First-principles data

1. ScZrSnN (space group P6_3mc): r²SCAN e-ph resistivity at room temperature (I ∥ ab) 18.24 μΩ·cm, ρ_c (phonon-limited, 300 K) 43.85 μΩ·cm, dimensionless electron–phonon coupling λ_el-ph 0.410, electron mean free path (EMFP) at room temperature 7.317 nm
2. CuZn3 (space group I4/mmm): PBEsol e-ph resistivity at room temperature (I ∥ ab) 3.976 μΩ·cm, ρ_c (phonon-limited, 300 K) 4.314 μΩ·cm, dimensionless electron–phonon coupling λ_el-ph 0.273, electron mean free path (EMFP) at room temperature 22.48 nm
3. LaCu2Al3 (space group P6/mmm): r²SCAN e-ph resistivity at room temperature (I ∥ ab) 16.26 μΩ·cm, ρ_c (phonon-limited, 300 K) 16.28 μΩ·cm, dimensionless electron–phonon coupling λ_el-ph 0.278, electron mean free path (EMFP) at room temperature 11.64 nm
4. TaAu (space group P4/nmm), 4 + 4 superlattice: PBEsol e-ph resistivity at room temperature (I ∥ ab) 22.49 μΩ·cm, ρ_c (phonon-limited, 300 K) 34.40 μΩ·cm, dimensionless electron–phonon coupling λ_el-ph 0.390, electron mean free path (EMFP) at room temperature 5.766 nm
5. CaTaIr (space group P4/nmm): r²SCAN e-ph resistivity at room temperature (I ∥ ab) 12.15 μΩ·cm, ρ_c (phonon-limited, 300 K) 68.42 μΩ·cm, dimensionless electron–phonon coupling λ_el-ph 0.224, electron mean free path (EMFP) at room temperature 10.17 nm
6. NbW4MoC6 (space group P-6m2): r²SCAN e-ph resistivity at room temperature (I ∥ ab) 15.51 μΩ·cm, dimensionless electron–phonon coupling λ_el-ph 0.302, electron mean free path (EMFP) at room temperature 10.85 nm
7. Ni2GaAl (space group P4/mmm): r²SCAN e-ph resistivity at room temperature (I ∥ ab) 7.165 μΩ·cm, ρ_c (phonon-limited, 300 K) 8.444 μΩ·cm, dimensionless electron–phonon coupling λ_el-ph 0.352, electron mean free path (EMFP) at room temperature 13.56 nm
8. Au (space group R-3m): PBEsol e-ph resistivity at room temperature (I ∥ ab) 2.832 μΩ·cm, ρ_c (phonon-limited, 300 K) 3.001 μΩ·cm, dimensionless electron–phonon coupling λ_el-ph 0.196, electron mean free path (EMFP) at room temperature 30.74 nm; vs measured: Au (Fm-3m): resistivity 2.35 μΩ cm (DC), electron–phonon coupling constant 0.13 (femtosecond pump-probe reflectivity); Au (fcc, Fm-3m): resistivity 2.35 μΩ cm (293 K)
9. BaCa (space group P6_3/mmc), at the lattice parameters of BaSr: PBEsol (remark: doubtful) e-ph resistivity at room temperature (I ∥ ab) 64.03 μΩ·cm, ρ_c (phonon-limited, 300 K) 66.33 μΩ·cm, dimensionless electron–phonon coupling λ_el-ph 0.256, electron mean free path (EMFP) at room temperature 5.161 nm
10. HfTi2B6 (space group P6/mmm): PBEsol e-ph resistivity at room temperature (I ∥ ab) 5.649 μΩ·cm, ρ_c (phonon-limited, 300 K) 7.310 μΩ·cm, dimensionless electron–phonon coupling λ_el-ph 0.109, electron mean free path (EMFP) at room temperature 39.80 nm
11. ScAg5Si (space group P4/mmm), at the lattice parameters of ScPt5Si: PBEsol e-ph resistivity at room temperature (I ∥ ab) 10.90 μΩ·cm, ρ_c (phonon-limited, 300 K) 14.54 μΩ·cm, dimensionless electron–phonon coupling λ_el-ph 0.342, electron mean free path (EMFP) at room temperature 7.998 nm
12. AgCu2InS4 (space group I-42m), at the lattice parameters of AgCu2GaS4: r²SCAN e-ph resistivity at room temperature (I ∥ ab) 48.18 μΩ·cm, ρ_c (phonon-limited, 300 K) 41.04 μΩ·cm, dimensionless electron–phonon coupling λ_el-ph 0.471, electron mean free path (EMFP) at room temperature 4.228 nm
13. LaScS2 (space group R3m), at the lattice parameters of LaYS2: r²SCAN (remark: doubtful) e-ph resistivity at room temperature (I ∥ ab) 43.26 μΩ·cm, ρ_c (phonon-limited, 300 K) 97.62 μΩ·cm, dimensionless electron–phonon coupling λ_el-ph 0.180, electron mean free path (EMFP) at room temperature 8.961 nm
14. SrPtAs (space group P-6m2): r²SCAN (remark: doubtful) e-ph resistivity at room temperature (I ∥ ab) 24.69 μΩ·cm, ρ_c (phonon-limited, 300 K) 210.0 μΩ·cm, dimensionless electron–phonon coupling λ_el-ph 0.705
15. Ti5MoSi2 (space group P-4m2): r²SCAN (remark: doubtful) e-ph resistivity at room temperature (I ∥ ab) 112.2 μΩ·cm, ρ_c (phonon-limited, 300 K) 177.2 μΩ·cm, dimensionless electron–phonon coupling λ_el-ph 1.212, electron mean free path (EMFP) at room temperature 0.935 nm
16. NbAu2 (space group P6/mmm): PBEsol (remark: doubtful) e-ph resistivity at room temperature (I ∥ ab) 24.34 μΩ·cm
17. Ta2W4Ru (space group R-3m): r²SCAN e-ph resistivity at room temperature (I ∥ ab) 18.87 μΩ·cm, ρ_c (phonon-limited, 300 K) 12.20 μΩ·cm, dimensionless electron–phonon coupling λ_el-ph 0.377, electron mean free path (EMFP) at room temperature 8.513 nm
18. Ru5CoAl6 (space group P4/mmm): PBEsol e-ph resistivity at room temperature (I ∥ ab) 8.287 μΩ·cm, ρ_c (phonon-limited, 300 K) 14.94 μΩ·cm, dimensionless electron–phonon coupling λ_el-ph 0.328, electron mean free path (EMFP) at room temperature 8.189 nm
19. AuPt3 (space group I4/mmm): r²SCAN e-ph resistivity at room temperature (I ∥ ab) 13.71 μΩ·cm, ρ_c (phonon-limited, 300 K) 18.68 μΩ·cm, dimensionless electron–phonon coupling λ_el-ph 0.558, electron mean free path (EMFP) at room temperature 7.029 nm
20. ThCr2Si2-type SrRh2As2: PBEsol e-ph resistivity at room temperature (I ∥ ab) 46.67 μΩ·cm, ρ_c (phonon-limited, 300 K) 38.05 μΩ·cm, dimensionless electron–phonon coupling λ_el-ph 0.597, electron mean free path (EMFP) at room temperature 3.709 nm
21. CaIn2Sn2 (space group P-3m1): r²SCAN e-ph resistivity at room temperature (I ∥ ab) 46.36 μΩ·cm, ρ_c (phonon-limited, 300 K) 111.0 μΩ·cm, dimensionless electron–phonon coupling λ_el-ph 0.379, electron mean free path (EMFP) at room temperature 8.443 nm
22. SrCu2In2 (space group I4/mmm), at the lattice parameters of SrIr2In2: PBEsol e-ph resistivity at room temperature (I ∥ ab) 10.49 μΩ·cm, ρ_c (phonon-limited, 300 K) 16.69 μΩ·cm, dimensionless electron–phonon coupling λ_el-ph 0.369, electron mean free path (EMFP) at room temperature 10.09 nm
23. Zr5TaIr2 (space group P-4m2), on the lattice of Ti5TaIr2: PBEsol e-ph resistivity at room temperature (I ∥ ab) 29.36 μΩ·cm, ρ_c (phonon-limited, 300 K) 29.23 μΩ·cm, dimensionless electron–phonon coupling λ_el-ph 0.583, electron mean free path (EMFP) at room temperature 3.425 nm
24. WPt3 (space group P6_3/mmc): r²SCAN e-ph resistivity at room temperature (I ∥ ab) 17.89 μΩ·cm, ρ_c (phonon-limited, 300 K) 57.35 μΩ·cm, dimensionless electron–phonon coupling λ_el-ph 0.347, electron mean free path (EMFP) at room temperature 7.073 nm